r2SCAN run on Hf₃Co₈Ni₄ (Fm3̄m) finished: magnetic moment = 0.8 μB/atom
HSE06 run on Cu₂ThZrN₂Se₂ (Pmma) finished: magnetic moment = 0.0 μB/atom
r2SCAN run on Ba4Zr4Al14Te (P2/m) finished: magnetic moment = 0.0 μB/atom
r2SCANh run on Be₁₅Sc₂Ge₁₅N₃₂ (P1) finished: magnetic moment = 0.0 μB/atom